Computed values

When the reaction O-H* + CoCp(CO)2 → O-Co(CO)2* + CpH (CoCp(CO)2 = dicarbonyl(cyclopentadienyl)cobalt) on amorphous Al₂O₃ surface with an OH density of 7.2 nm⁻² (cell footprint 1.11 nm², gas pressure set to 10 Pa) is calculated with transition-state theory on r2SCAN+rVV10 (remark: this method missed its lab check on sticking probabilities; includes a surface proton's move; one patch of a glass that a learned potential made; the slab has a lower form), the log10 of the site-normalized net reaction rate in s⁻¹ at 150 °C, with competing channels neglected is -7.9, the log10 of the site-normalized net reaction rate in s⁻¹ at 250 °C, with competing channels neglected is -6.6, the log10 of the site-normalized net reaction rate in s⁻¹ at 350 °C, with competing channels neglected is -5.7 and the log10 of the site-normalized net reaction rate in s⁻¹ at 450 °C, with competing channels neglected is -5.0.
When the surface reaction SiIOCH₃_ads → CH₃O_ads + SiI_ads on TaSi₂(10-12), Si termination is calculated with RPBE//rev-vdW-DF2 (remark: not checked against measurements; a pose with a barely broken bond is lower), the ΔEr (each adsorbed species calculated separately) is -0.59 eV.
When the Al + La system (two neutral atoms in free space) (minimum-energy electronic state among those found) is calculated with scalar-relativistic r2SCAN, the energy difference ΔE between the second-lowest and lowest electronic configurations found at a separation of 0.25 Å is 0.16 eV, the energy difference ΔE between the second-lowest and lowest electronic configurations found at a separation of 0.3 Å is 0.61 eV, the energy difference ΔE between the second-lowest and lowest electronic configurations found at a separation of 0.35 Å is 0.37 eV, the energy difference ΔE between the second-lowest and lowest electronic configurations found at a separation of 0.5 Å is 0.16 eV, the energy difference ΔE between the second-lowest and lowest electronic configurations found at a separation of 0.6 Å is 0.01 eV and the energy difference ΔE between the second-lowest and lowest electronic configurations found at a separation of 0.7 Å is 0.15 eV.
We ran transition-state theory with Eckart tunneling on CCSD(T)//ωB97X-D3(BJ) on the reaction of BF₃ with HCl to form BClF₂ and HF in the gas phase (remark: the same calculation in ωB97M-V missed its lab check on rates) and found that its log₁₀[k∞(100 °C)/(cm³ molec⁻¹ s⁻¹)] is -30.2, its log₁₀[k∞(200 °C)/(cm³ molec⁻¹ s⁻¹)] is -26.5, its log₁₀[k∞(300 °C)/(cm³ molec⁻¹ s⁻¹)] is -24.1 and its log₁₀[k∞(400 °C)/(cm³ molec⁻¹ s⁻¹)] is -22.3.